Computed values

ordered Hf0.5Zr0.5O2 (Pmmn) by LDA (remark: doubtful: it includes the strain energy of another functional's geometry) => ΔH_f -3.90 eV/atom
Fe2Co2Pd (R3m) by r²SCAN (remark: doubtful: two programs disagree under PBEsol) => ΔH_f 0.05 eV/atom